{"compound": "zirconium boride (ZrB)", "space_group": "R-3m", "method": "optB86b-vdW", "total magnetic moment per atom [Bohr magnetons per atom]": 0.00}
{"compound": "Y3SnC", "space_group": "Pm-3m", "method": "optB86b-vdW", "total magnetic moment per atom [Bohr magnetons per atom]": 0.00}
{"compound": "Cd4O3S", "space_group": "I-42m", "system": "(103) face", "method": "DFT (r2SCAN)", "surface energy per unit area [J m⁻²]": 0.85}
{"compound": "MnRhAl2 intermetallic", "space_group": "I4/mmm", "system": "double counting: fixed, bands: r2scan, kelvin: 600, wavelength: 5000", "method": "r2SCAN+DMFT at 600 K with a fixed double counting", "energy gap of the paramagnetic phase in the DMFT optical-response calculation [eV]": 0.0, "5000 nm optical reflectivity within DMFT [%]": 84, "α(5000 nm) from DMFT [per μm]": 27.3, "DMFT optical spectral weight below 0.5 eV relative to band theory [%]": 55, "α_sol (flat surface, DMFT) [%]": 45.5, "T_vis of a 10 nm metal film from DMFT [%]": 29}
{"compound": "wurtz-stannite Cu2ZnSiS4", "method": "DFT (r2SCAN)", "LTC in the direction of easiest heat flow at 300 K from the phonon Boltzmann equation at the r2SCAN level [W/m·K]": 8.58}
{"compound": "Y3SiSe2", "space_group": "Immm", "system": "spin-orbit: if heavy", "method": "DFT (r2SCAN)", "electrical resistivity of a square nanowire 8 nm wide at 300 K (r2SCAN, with any SOC correction) [μΩ cm]": 31.8}
{"compound": "Sr3ZnTa2O9", "space_group": "P-3m1", "method": "DFT (r2SCAN)", "ΔE_f [eV per atom]": -3.10}
{"compound": "CdAsP", "space_group": "I2_12_12_1", "system": "bands: hse06, direction: fastest, kelvin: 300, field: 100, length: 50, height: 0.3", "method": "ensemble Monte Carlo (on r2SCAN's valleys corrected by HSE06, with an input set by hand)", "remark": "with an input chosen by hand", "peak electron drift velocity [10⁷ cm/s]": 0.90, "field required for 90% of maximum electron velocity [kV/cm]": 16, "field E_peak of maximum electron drift velocity [kV/cm]": 24, "(v_peak − v_d(2E_peak))/v_peak for electrons [%]": 20, "electron drift velocity v_d at E = 100 kV/cm [10⁷ cm/s]": 0.52, "mean electron energy ⟨E⟩ (F = 100 kV/cm) [eV]": 0.526}